[r²SCAN] HfCa₂O₄ [Pbam, orthorhombic]: share of the positive part of the expansion at 300 K that modes with a negative Grüneisen parameter cancel, by r2SCAN = 0.00 %, mean linear thermal expansion at 300 K in the full quasi-harmonic approximation by r2SCAN = 10.5 10⁻⁶/K, thermal pressure coefficient from 300 to 1000 K by r2SCAN = 4.46 MPa/K
[r²SCAN] B1 yttrium mononitride: share of the positive part of the expansion at 300 K that modes with a negative Grüneisen parameter cancel, by r2SCAN = 0.00 %, mean linear thermal expansion at 300 K in the full quasi-harmonic approximation by r2SCAN = 8.8 10⁻⁶/K, thermal pressure coefficient from 300 to 1000 K by r2SCAN = 4.70 MPa/K
[r²SCAN] Y2CdN [Cmcm]: share of the positive part of the expansion at 300 K that modes with a negative Grüneisen parameter cancel, by r2SCAN = 0.00 %, mean linear thermal expansion at 300 K in the full quasi-harmonic approximation by r2SCAN = 11.8 10⁻⁶/K
[r²SCAN] NiCoU [Imma, orthorhombic]: share of the positive part of the expansion at 300 K that modes with a negative Grüneisen parameter cancel, by r2SCAN = 0.00 %, mean linear thermal expansion at 300 K in the full quasi-harmonic approximation by r2SCAN = 16.1 10⁻⁶/K, thermal stress on silicon for each kelvin (from the expansion by r2SCAN) = 2.64 MPa/K
[r²SCAN] In₂CuSm [Cmcm, orthorhombic]: share of the positive part of the expansion at 300 K that modes with a negative Grüneisen parameter cancel, by r2SCAN = 0.00 %, mean linear thermal expansion at 300 K in the full quasi-harmonic approximation by r2SCAN = 18.3 10⁻⁶/K
[r²SCAN] CoFe₇ [Im3̄m, cubic]: share of the positive part of the expansion at 300 K that modes with a negative Grüneisen parameter cancel, by r2SCAN = 0.00 %, mean linear thermal expansion at 300 K in the full quasi-harmonic approximation by r2SCAN = 12.0 10⁻⁶/K
[r²SCAN] AlMoFe₂ [Fm3̄m, cubic]: share of the positive part of the expansion at 300 K that modes with a negative Grüneisen parameter cancel, by r2SCAN = 0.00 %, mean linear thermal expansion at 300 K in the full quasi-harmonic approximation by r2SCAN = 10.9 10⁻⁶/K